Computed values

Al0.75Ga0.25As/Al0.3125Ga0.6875As0.9375P0.0625 grown on GaAs(001) by HSE06+SOC → conduction band lineup (Al0.3125Ga0.6875As0.9375P0.0625 measured from Al0.75Ga0.25As) 0.040 eV, valence band lineup (Al0.75Ga0.25As measured from Al0.3125Ga0.6875As0.9375P0.0625) -0.229 eV, calculated bandgap of Al0.75Ga0.25As 1.961 eV, calculated bandgap of Al0.3125Ga0.6875As0.9375P0.0625 1.772 eV
Si0.09375Ge0.90625/Si0.3125Ge0.6875 grown on Si0.1875Ge0.8125(001) by HSE06+SOC → conduction band lineup (Si0.3125Ge0.6875 measured from Si0.09375Ge0.90625) -0.124 eV, valence band lineup (Si0.09375Ge0.90625 measured from Si0.3125Ge0.6875) 0.180 eV, calculated bandgap of Si0.09375Ge0.90625 0.808 eV, calculated bandgap of Si0.3125Ge0.6875 0.863 eV
In0.25Al0.75As/GaAs0.4375Sb0.5625 grown on InP(001) by HSE06+SOC → conduction band lineup (GaAs0.4375Sb0.5625 measured from In0.25Al0.75As) -0.268 eV, valence band lineup (In0.25Al0.75As measured from GaAs0.4375Sb0.5625) -0.793 eV, calculated bandgap of In0.25Al0.75As 1.753 eV, calculated bandgap of GaAs0.4375Sb0.5625 0.693 eV
β-Al1.5In0.5O3/β-Al1.5In0.25Ga0.25O3 grown on β-Al1.5In0.25Ga0.25O3(001) by a dielectric-dependent hybrid+SOC → conduction band lineup (β-Al1.5In0.25Ga0.25O3 measured from β-Al1.5In0.5O3) 0.100 eV, calculated bandgap of β-Al1.5In0.5O3 6.145 eV, calculated bandgap of β-Al1.5In0.25Ga0.25O3 6.341 eV